Computed values

ZnIn2TiO6 in R3 was studied in r2SCAN with spin–orbit coupling, where its r2SCAN gap with the coupling equals 2.92 eV.
Within r2SCAN with spin–orbit coupling, HgGeS in P3m1 is found to have a r2SCAN gap with the coupling of 0.75 eV.
Within r2SCAN with spin–orbit coupling, MgGe2Br6 in C2/m is found to have a r2SCAN gap with the coupling of 2.78 eV.
Within r2SCAN with spin–orbit coupling, RbPaOBr4 in C2/m is found to have a r2SCAN gap with the coupling of 2.27 eV.